First-principles data

rev-vdW-DF2 gives double-layer MoSi2N4 with no interlayer rotation and AbBcBbA BcCaCcB stacking order (under a vertical pressure of 2 GPa, sites lettered from the bottom, anions in capitals) (remark: not checked against measurements) an interlayer separation measured between the facing planes of atoms of 2.829 Å, an electrostatic potential difference (vacuum above minus vacuum below) of 199.9 mV, an in-plane rigid-layer mode frequency of 22.2 cm^-1, an interlayer breathing frequency ω_LB in the rigid-layer model of 42.8 cm^-1 and a ΔV (electrostatic potential averaged over atomic sites, top layer − bottom layer) of 195.1 mV.
r2SCAN predicts that an O atom (bonded to 1 In, 2 Ga and 1 Zn; 3.02 Å from the defect) at interstitial H (charge +1; as a hydroxyl; nearest metals Ga at 2.4 Å, Ga at 2.5 Å, Ga at 2.6 Å, In at 2.8 Å and Zn at 2.8 Å) in amorphous 2:3:1 indium-gallium-zinc oxide (remark: such values missed their lab check; a learned potential made the glass) has a ¹⁷O C_Q of 3.22 MHz and an asymmetry parameter η of the electric field gradient tensor of 0.42.
DD-r²SCAN + one-dimensional multiphonon theory with HSE06 coupling predicts that interstitial Ta in β-Si3N4 (P63/m) (net spin 2 μB at charge +3 and 3 μB at charge +2) (remark: the repulsion is overstated; such values missed their lab check badly, and real capture can be far faster) has a direct MPE hole capture cross section at 300 K (initial charge +2) of 5.3e-24 cm².
r2SCAN gives one impact of a neutral 25 eV Ar atom on (100)-oriented silicon with 13.5 × 10¹⁴ fluorine atoms/cm² added to its bare p(2×2) asymmetric-dimer surface (incident along the normal, aimed at a point 0.1 Å from the highest atom, which is F, on a line that passes 0.10 Å from F 1.0 Å above the top and 1.01 Å from Si 0.2 Å below the top, slab at 0 K, at the moment of the greatest force on the projectile) (remark: not checked against measurements; one trajectory, not a mean) a system potential energy measured from that of the unperturbed target and the free projectile of 9.55 eV.